ZrBi in P4/nmm, (001) surface, 12.5 Å film | LDA | E_vac − EF: 4.63 eV
Co4NiAl5 in P4/mmm, (110) surface, 6.0 Å film | r2SCAN | E_vac − EF: 4.87 eV
FeRh4 in I4/mmm, (101) surface, 7.9 Å film | HSE06 (remark: not the ground state; doubtful) | E_vac − EF: 4.24 eV
SrPd2In in P63/mmc, (10-10) surface, 4.0 Å film | r2SCAN (remark: doubtful) | E_vac − EF: 2.85 eV
Y2SnN (11-20) in No. 194, film thickness 8.7 Å | r2SCAN | E_vac − EF: 2.98 eV
Fe2Co2Al7 (100) in No. 12, film thickness 8.9 Å | HSE03 | E_vac − EF: 4.00 eV
VMoNbS6 in No. 8, two-dimensional structure, 2-layer | rVV10 | E_vac − EF: 6.02 eV
TiMo2Al2, (100)-oriented slab, ca. 10 Å thick, in the ordered crystal's own setting | BEEF-vdW | E_vac − EF: 4.45 eV